At the MACE-MPA-0 (machine-learned potential) level, a neutral O vacancy in α-quartz SiO2 (P3121) (27-atom cell, O-rich) shows an E_f of 6.00 eV. At the r2SCAN level, a neutral I vacancy in demicheleite-(I) (BiSI) (Pnma) (24-atom cell, from the pure elements) shows an E_f of 2.22 eV. According to r2SCAN, a neutral Si self-interstitial (Si_i) in ordered Si0.5Ge0.5 (Pmma) (in the silicon-rich limit, using a cell of 32 atoms) (remark: doubtful: it includes the strain energy of another functional's geometry) has an E_f of 4.46 eV. According to SevenNet-0 (machine-learned potential), a neutral Zn-on-Li antisite defect (Zn_Li) in lithium zinc chloride Li6ZnCl8 (Fm-3m) (30-atom cell, chemical potentials of the pure elements) has an E_f of 2.24 eV. According to PBEsol, neutral Cu at an interstitial site (Cu_i) in beta-KBiS2 (28-atom cell, chemical potentials of the pure elements) has an E_f of 1.63 eV. At the LDA level, a neutral Ti vacancy defect (v_Ti) in lithium titanium oxide LiTi2O4 (I41/amd) (28-atom cell, chemical potentials of the pure elements) (remark: doubtful: it includes the strain energy of another functional's geometry) shows an E_f of 4.22 eV. At the MACE-MPA-0 (machine-learned potential) level, a neutral P vacancy defect (v_P) in AlBNP (P-6m2) (+1.5% biaxial epitaxial strain on (0001) (ordered-phase indexing), 48-atom simulation cell, elemental phases as reference) (remark: doubtful: it includes the strain energy of another functional's geometry) shows an E_f of 5.24 eV. At the PBE+D2 level, a neutral Ge-on-Zr antisite (site 2 of 2) in Zr2GeSiO8 (I-4) (24-atom cell, from the pure elements) (remark: doubtful: it includes the strain energy of another functional's geometry) shows an E_f of 8.32 eV. According to PBE, a neutral Y vacancy in YInN2 (R-3m) (28-atom cell, from the pure elements) (remark: doubtful: it includes the strain energy of another functional's geometry) has an E_f of 8.23 eV. At the LDA level, a neutral Rb vacancy defect (v_Rb) in ordered Cs0.5Rb0.5 (P4/mmm) (in the cesium-rich limit, using a cell of 32 atoms) (remark: doubtful: it includes the strain energy of another functional's geometry) shows an E_f of 0.31 eV. According to r2SCAN, a neutral Mg vacancy defect (v_Mg) in ordered Mg2Si0.25Ge0.75 (Pm-3m) (24-atom cell, chemical potentials of the pure elements) (remark: doubtful) has an E_f of 1.97 eV. At the WC level, a neutral Hg-on-Te antisite defect (Hg_Te) (site 4 of 5) in Cd4Hg2STe5 (P3m1) (36-atom cell, chemical potentials of the pure elements) (remark: doubtful: it includes the strain energy of another functional's geometry) shows an E_f of 3.13 eV. According to r2SCAN, a neutral Nb-on-Hf antisite defect (Nb_Hf) in hafnium niobium carbide HfNbC2 (P4/mmm) (32-atom cell, chemical potentials of the pure elements) has an E_f of 0.91 eV. At the PET-OMat-S (machine-learned potential) level, a neutral N vacancy (site 6 of 8) in Ge3Si3N8 (Pm) (28-atom cell, from the pure elements) shows an E_f of 2.83 eV. At the PBEsol level, a neutral Se vacancy defect (v_Se) in a sheet of gallium selenide GaSe (in the selenium-rich limit, using a cell of 36 atoms) (remark: doubtful: it includes the strain energy of another functional's geometry) shows an E_f of 2.96 eV. At the PET-OMat-S (machine-learned potential) level, a neutral Sb vacancy in NbFeSb (F-43m) (24-atom cell, from the pure elements) shows an E_f of 4.95 eV. At the PBE level, a neutral Si vacancy defect (v_Si) in NbSiC2 (P63mc) (32-atom cell, chemical potentials of the pure elements) shows an E_f of 4.00 eV. At the PBE level, a neutral Ba vacancy defect (v_Ba) in cubic BaSnO3 (40-atom cell, chemical potentials of the pure elements) shows an E_f of 8.52 eV. At the PBE+D3(BJ) level, a neutral In vacancy defect (v_In) (site 2 of 2) in indium gallium phosphide In2GaP3 (P3m1) (24-atom cell, chemical potentials of the pure elements) (remark: doubtful: it includes the strain energy of another functional's geometry) shows an E_f of 3.55 eV. According to rVV10, neutral Li at an interstitial site (Li_i) in C (R-3m) (36-atom cell, chemical potentials of the pure elements) (remark: doubtful) has an E_f of -0.48 eV. At the PET-OMat-S (machine-learned potential) level, a neutral Li vacancy defect (v_Li) (site 1 of 6) in Li7Sn2 intermetallic (Cmmm) (in the tin-rich limit, using a cell of 36 atoms) shows an E_f of 0.28 eV. At the SevenNet-0 (machine-learned potential) level, a neutral C self-interstitial (C_i) in ordered Sn0.25Si0.75C (R3m) (32-atom cell, chemical potentials of the pure elements) shows an E_f of 2.81 eV. At the LDA level, a neutral Zn-on-Mg antisite defect (Zn_Mg) in ordered Mg0.5Zn0.5Ag3 (P4/mmm) (32-atom cell, chemical potentials of the pure elements) (remark: doubtful: it includes the strain energy of another functional's geometry) shows an E_f of 0.83 eV. At the RPBE level, a neutral P vacancy defect (v_P) (site 2 of 3) in Ga4Al2N3P3 (P3m1) (36-atom cell, chemical potentials of the pure elements) (remark: doubtful: it includes the strain energy of another functional's geometry) shows an E_f of 0.69 eV.